Calculated properties

## trigonal BiMgIrO6 in P-31c, 600 K
DFT-r2SCAN results
frequency below which heat is carried in 100 nm grains (50%): 81 cm-1
frequency below which heat is carried in 100 nm grains (90%): 213 cm-1

## RuSe2 in Pa-3
DFT-r2SCAN results
strongest Raman line: 224 cm-1
strongest Raman line percent of area: 74
strongest Raman line efficiency: 21000 ×10⁻⁹ per cm per sr
total Raman efficiency: 28000 ×10⁻⁹ per cm per sr
mean electronic permittivity: 16.37

## tetragonal SrCa2AsN in P4/mmm
DFT-r2SCAN results
electron Frohlich coupling: 1.33
electron polaron binding: 39 meV
electron polaron mass: 0.31 m_e
hole Frohlich coupling: 1.39
hole polaron binding: 40 meV
hole polaron mass: 0.36 m_e

## orthorhombic FeAl2 in Fddd
DFT-r2SCAN results
vibrational free energy (50 K): 52 meV/atom
vibrational free energy (100 K): 50 meV/atom
vibrational free energy (200 K): 41 meV/atom
vibrational free energy (298 K): 24 meV/atom
vibrational free energy (600 K): -71 meV/atom
vibrational free energy (1000 K): -253 meV/atom